Computed values

At the r2SCAN+rVV10 level, B14Se5 in Cmcm shows an E_form of -0.18 eV atom⁻¹.
According to r2SCAN, Y3Fe4Si6 in Cmmm has an E_form of -0.59 eV atom⁻¹.
At the r2SCAN level, Mg3IrO6 in P2_1/c shows an E_form of -2.04 eV atom⁻¹.
According to r2SCAN, SrCr3Si in Pmmn has an E_form of -0.18 eV atom⁻¹.
At the r2SCAN+rVV10 level, Rh2Se3 in Pbcn (spin polarisation off) shows an E_form of -0.52 eV atom⁻¹.
According to r2SCAN, ScRhCu2 in P3 has an E_form of -0.50 eV atom⁻¹.
According to r2SCAN, In2Sn3Si2 in P1 has an E_form of 0.06 eV atom⁻¹.
At the r2SCAN+rVV10 level, Li7SbS2 in Imm2 shows an E_form of -1.10 eV atom⁻¹.
According to r2SCAN+rVV10, antiperovskite Sr3PbO in Pm-3m has an E_form of -1.70 eV atom⁻¹.
At the r2SCAN level, Li2Lu3HfTa2O11N in P1 shows an E_form of -3.22 eV atom⁻¹.
According to rev-vdW-DF2, GeAs2S in R3m has an E_form of -0.14 eV atom⁻¹.
At the r2SCAN+U+rVV10 level, vanadium(III) fluoride (VF3) in R-3c shows an E_form of -3.19 eV atom⁻¹. Experimentally, VF3 (R-3c) has a formation enthalpy of -319 kcal/mol (298 K).
According to r2SCAN, Ti3Mo in R-3m has an E_form of -0.02 eV atom⁻¹.
According to r2SCAN+U, Li3Cr4O8 in P1 has an E_form of -2.31 eV atom⁻¹.
At the PBEsol level, ScHf2O6 in P-62m shows an E_form of -3.15 eV atom⁻¹.
At the r2SCAN level, NbMn2Co3B3 in Pmma shows an E_form of -0.39 eV atom⁻¹.